First-principles data

α-AlF3(01-12) with a single AlF3 ad-unit, reaction Al(HCOO)2* + F* → AlF(HCOO)2(g) at the added Al atom (originally bonded to 5 F), periodic surface cell, 1.92 nm² in area by rev-vdW-DF2//r2SCAN+rVV10 (remark: not checked against measurements) => desorption energy of the etch product 3.76 eV
fluorinated α-Al2O3(0001), with 10.2 F per nm², reaction Al(OCH3)2* + F* → Al vacancy + AlF(OCH3)2(g) at a top Al atom (originally bonded to 3 F and 3 O), in a rebuilt form of the surface, 1.37 nm² cell by r2SCAN+rVV10 (remark: not checked against measurements; the starting site has a lower form; the surface has many rebuilt forms, and lower ones may exist) => desorption energy of the etch product 6.44 eV
(100) surface of β-ZrF4, reaction Zr(acac)* + 3 F* → Zr vacancy + ZrF3(acac)(g) at a top Zr atom (originally bonded to 6 F), periodic surface cell, 1.54 nm² in area by HSE06-D3(BJ)//r2SCAN+rVV10 (remark: not checked against measurements) => desorption energy of the etch product 3.96 eV
bare monoclinic ZrO2(-111), reaction Zr(HCOO)4* + 4 H* (on O) → Zr vacancy holding 4 H + Zr(HCOO)4(g) at a top Zr atom (originally bonded to 6 O), 1.33 nm² cell by r2SCAN+rVV10 (remark: not checked against measurements; a state may be metastable) => desorption energy of the etch product 5.89 eV
chlorinated monoclinic HfO2(-111) surface at a Cl coverage of 9.2 nm⁻², reaction Hf(NMe2)3* + Cl* → Hf vacancy + HfCl(NMe2)3(g) at a top Hf atom (originally bonded to 4 O and 3 Cl), periodic surface cell, 1.31 nm² in area by rev-vdW-DF2//r2SCAN+rVV10 (remark: not checked against measurements; includes the strain of a crowded layer; may include a rearrangement of the surface) => desorption energy of the etch product 1.15 eV
ZnO(10-10) (wurtzite, P6_3mc, bare surface), reaction ZnCl2(DME)* + 2 H* (on O) → Zn vacancy holding 2 H + ZnCl2(DME)(g) (DME = 1,2-dimethoxyethane) at a top Zn atom (originally bonded to 3 O), periodic surface cell, 1.34 nm² in area by HSE06-D3(BJ)//r2SCAN+rVV10 (remark: not checked against measurements; a state may be metastable) => desorption energy of the etch product 3.29 eV
HfF4(100), reaction Hf(NH3)2* + 4 F* → Hf vacancy + HfF4(NH3)2(g) at a top Hf atom (originally bonded to 6 F), 1.52 nm² cell by ωB97M-V//r2SCAN+rVV10 (remark: not checked against measurements) => desorption energy of the etch product 4.55 eV
glassy HfF4, reaction HfBr4* → Hf vacancy + HfBr4(g) at a top Hf atom (originally bonded to 6 F), periodic surface cell, 1.39 nm² in area by r2SCAN+rVV10 (remark: not checked against measurements; a state may be metastable; one site of one small amorphous model) => desorption energy of the etch product 1.94 eV